Calculations on calcium zirconium cobalt silicide (CaZrCo4Si4) (C2/m, no. 12) with r2SCAN (remark: doubtful: it includes the strain energy of another functional's geometry) yield a formation energy per atom of -0.64 eV per atom.
Calculations on nickel indium antimonide (Ni2InSb) (Pmn21, no. 31) with PBEsol yield a formation energy per atom of -0.20 eV per atom.
Calculations on Mg4GeSiO8 (P3m1, no. 156) with r2SCAN (remark: doubtful: it includes the strain energy of another functional's geometry) yield a formation energy per atom of -2.79 eV per atom.
Calculations on Si2Ge3C3 (R3m, no. 160) with PBE yield a formation energy per atom of 0.47 eV per atom.